Calculated properties

TPSS run on YScTa₂Ir₄Sb₃P [No. 6] (remark: doubtful: it includes the strain energy of another functional's geometry) finished: energy of formation = -0.65 eV/atom
r²SCAN+SOC run on LaTi2Ga4 [I4/mmm] (remark: doubtful: it includes the strain energy of another functional's geometry) finished: energy of formation = -0.54 eV/atom
DFT (PBEsol) run on Pd6In5Sn3 [Cm] finished: energy of formation = -0.43 eV/atom
PET-MAD-S 1.6 (machine-learned potential) run on PdBiAs [No. 198] finished: energy of formation = -0.24 eV/atom
HSE06 hybrid DFT run on layered LiMoO₂ [No. 166] (remark: doubtful: it includes the strain energy of another functional's geometry) finished: energy of formation = -1.83 eV/atom
r²SCAN+rVV10 run on InGaSeTe [P63mc] finished: energy of formation = -0.53 eV/atom
PET-OMat-S (machine-learned potential) run on Sr2Pt8Sb5P7 [P1] finished: energy of formation = -0.66 eV/atom
rev-vdW-DF2 run on LaPdZn₂Si [No. 44] (remark: doubtful: it includes the strain energy of another functional's geometry) finished: energy of formation = -0.62 eV/atom